{"formula": "Ru(NH3)2(NO)Cl3", "sg": "P21/c", "xc": "r²SCAN+rVV10", "electron band mass [m0]": 8.20}
{"formula": "K₃Na₃VCl₈", "sg": "R3̄m, no. 166", "xc": "r²SCAN+U+rVV10", "electron band mass [m0]": 1.80}
{"formula": "cubic BaBiO3", "sg": "Fm-3m", "xc": "HSE06 + spin-orbit coupling", "electron band mass [m0]": 0.20}
{"formula": "BaSr₂SnCl₈", "sg": "Pmmm, no. 47", "xc": "r²SCAN+rVV10", "electron band mass [m0]": 1.40}
{"formula": "Sn(AsO4)(OH)", "sg": "P-1", "xc": "DFT-r2SCAN", "electron band mass [m0]": 0.43}
{"formula": "Ca₄YO(BO₃)₃", "sg": "Cm, no. 8", "xc": "DFT-r2SCAN", "electron band mass [m0]": 0.70}
{"formula": "LaGeSbO₆", "sg": "P312, no. 149", "xc": "DFT-r2SCAN", "electron band mass [m0]": 0.51}
{"formula": "Sc2Zr2O7", "sg": "C2/m", "xc": "DFT-r2SCAN", "electron band mass [m0]": 1.10}
{"formula": "Li₃Cu₂FeO₆", "sg": "C2/m, no. 12", "xc": "r²SCAN+U", "electron band mass [m0]": 3.20}
{"formula": "CaLaCuS₃", "sg": "Pnma, no. 62", "xc": "DFT-r2SCAN", "electron band mass [m0]": 1.20}
{"formula": "K₂SrSnTe₄", "sg": "I4̄2m, no. 121", "xc": "r²SCAN+rVV10", "electron band mass [m0]": 0.41}
{"formula": "Cs2SiSeS2", "sg": "C2/m", "xc": "r²SCAN+rVV10", "electron band mass [m0]": 1.40}
{"formula": "Cs₅AuO₂(CO₃)", "sg": "Pmm2, no. 25", "xc": "r²SCAN+rVV10", "electron band mass [m0]": 1.30}
{"formula": "Tl₃Y₂CrS₆", "sg": "C2/m, no. 12", "xc": "DFT-r2SCAN", "electron band mass [m0]": 2.30}
{"formula": "Ag₅PSe₄Cl₂", "sg": "Amm2, no. 38", "xc": "DFT-r2SCAN", "electron band mass [m0]": 0.22}
{"formula": "ZnFeSiO₄", "sg": "Cmcm, no. 63", "xc": "r²SCAN+U", "electron band mass [m0]": 0.38}
{"formula": "Sr₃NiOs₂O₉", "sg": "P3̄m1, no. 164", "xc": "r²SCAN+U", "electron band mass [m0]": 10.00}
{"formula": "TlCuPaSe₃", "sg": "Cmcm, no. 63", "xc": "r²SCAN+rVV10", "electron band mass [m0]": 4.70}
{"formula": "Mg₂InIrO₆", "sg": "R3, no. 146", "xc": "DFT-r2SCAN", "electron band mass [m0]": 4.20}
{"formula": "KNaSrBr₄", "sg": "Imma, no. 74", "xc": "r²SCAN+rVV10", "electron band mass [m0]": 0.41}
{"formula": "MgCuAs", "sg": "Pnma, no. 62", "xc": "DFT-r2SCAN", "electron band mass [m0]": 0.25}
{"formula": "Na₃TlPa₂Se₆", "sg": "C2/m, no. 12", "xc": "r²SCAN+rVV10", "electron band mass [m0]": 6.70}
{"formula": "SrRhIrP₂", "sg": "P3₂21, no. 154", "xc": "DFT-r2SCAN", "electron band mass [m0]": 1.40}
{"formula": "C₁₄H₁₈I₂N₂P₂", "sg": "P2₁, no. 4", "xc": "r²SCAN+rVV10", "electron band mass [m0]": 9.00}